At the r²SCAN level, a (411)-oriented Al$_{4}$Fe$_{5}$ surface (No. 139) shows a work function of 4.53 eV.
According to r²SCAN, a (101)-oriented Al$_{4}$Nb$_{2}$Sc surface (No. 139) has a work function of 4.52 eV.
According to r²SCAN, a (001)-oriented Al$_{4}$Ag$_{5}$ surface (No. 63) has a work function of 4.47 eV.
At the r2SCAN+rVV10 level, a (110)-oriented HfTe$_{4}$ surface (No. 124) shows a work function of 4.55 eV.
At the r²SCAN level, a (10$\bar{2}$)-oriented AlFe$_{3}$Mn$_{4}$ surface (No. 12) shows a work function of 4.18 eV.
According to r²SCAN, a (12$\bar{3}$8)-oriented Zn$_{3}$AgSc$_{4}$ surface (No. 166) has a work function of 3.52 eV.
According to r²SCAN, a (103)-oriented CoMnB surface (No. 69) has a work function of 4.66 eV.
According to r²SCAN, the (211) surface of L12 ScPt3 (Pm-3m) has a work function of 4.53 eV.
According to r²SCAN, a (311)-oriented cubic Laves phase Ir$_{2}$La surface has a work function of 3.29 eV.
According to r²SCAN, a (201)-oriented Pt$_{5}$Mg$_{2}$Ge surface (No. 55) has a work function of 4.79 eV.
At the r²SCAN level, a (110)-oriented Cr$_{3}$Si$_{4}$ surface (No. 139) (non-spin-polarized) shows a work function of 4.45 eV.
At the r2SCAN+rVV10 level, a (103)-oriented Sc$_{2}$BaO$_{2}$ surface (No. 139) shows a work function of 2.77 eV.
According to r2SCAN+rVV10, a (0001)-oriented Zr$_{2}$Mg surface (No. 166) has a work function of 3.18 eV.
At the r²SCAN level, a (110)-oriented IrV$_{2}$B$_{2}$ surface (No. 58) shows a work function of 4.41 eV.
According to r2SCAN+rVV10, a (110)-oriented Au$_{5}$Cr$_{3}$ surface (No. 65) has a work function of 4.73 eV.
At the r²SCAN level, a (211)-oriented CsCl-type FeTi surface (non-spin-polarized) shows a work function of 3.53 eV.